With r2SCAN+rVV10, we obtain for ThTe2 (space group P-62m) a ΔEf of -1.43 eV atom⁻¹.

With spin-polarised PBEsol, we obtain for the Os/Co3/Pt1/Cu2 stack under −0.8% strain a work function of 4.63 eV and a work per unit area to detach the cap of 4.04 J/m^2.

With r2SCAN+rVV10, we obtain for LiYTe2 (space group P-3m1) a volume of 28.3 Å3/atom.

Calculations on H_i in Cs2NaSbI6 (space group P21/c) with the study of a defect (r2SCAN+rVV10, against HSE06's band edges) yield a defect formation energy at mid-gap under the most favorable growth conditions of 1.92 eV and a formation energy of interstitial H⁺ with the Fermi level at the valence band maximum of 0.57 eV.